Task: estimate the r2SCAN result for HfTaW2C4 [C2/m] (+0.8% biaxial strain in the (001) plane).
Answer: length of lattice vector a 10.48 Å, lattice parameter b 3.163 Å, lattice parameter c 5.466 Å, crystallographic density D_x 14.39 g/cm^3, ⟨d_NN⟩ 2.188 Å and smallest first-neighbour distance of tungsten 2.149 Å

Q: What does HSE06 give for Ba5N2SeS [Cm]?
A: The crystallographic density D_x is 4.999 g/cm^3, the ⟨d_NN⟩ is 2.718 Å, the length of lattice vector a is 14.38 Å, the lattice parameter b is 5.506 Å, the lattice parameter c is 7.940 Å and the angle β between the conventional lattice vectors a and c is 119.2 deg.

Q: What does r2SCAN give for BiS2 [C2/m]?
A: The hole conductivity effective mass (directional harmonic mean) is 0.333 m0.

Task: estimate the CHGNet 0.3.0 (machine-learned potential) result for CdAg3 [P63/mmc] (+1.5% biaxial strain in the (0001) plane, other dimensions held).
Answer: strain energy per atom 3.371 meV/atom and mean in-plane normal stress in the tension-positive convention 1.870 GPa

Q: What does LC-ωPBE give for Ca4N2HBr [R-3m] (remark: doubtful: differences from other cells or methods may come from unequal k-meshes, smearings or other settings)?
A: The calculated E_g is 9.04 eV.

Q: What does HSE06+BSE give for Ca2I3Br [P-3m1]?
A: The real part of the complex refractive index at 589 nm with excitonic effects is 2.378.

Task: estimate the r2SCAN+D3(BJ) result for C14H16Cl2N2O6 [P-1] (biaxially strained by -2.4% in the (100) plane) (remark: doubtful).
Answer: effective mass of electrons 6.75 m0

Task: estimate the AM05+U result for Ce2FeGe4 [Amm2].
Answer: mean density of states in a window of roughly ±0.2 eV centred on E_F 1.569 states/eV per atom, spin polarization around the Fermi energy -22.37 % and largest single-site spin moment (m_max) 0.821 Bohr magnetons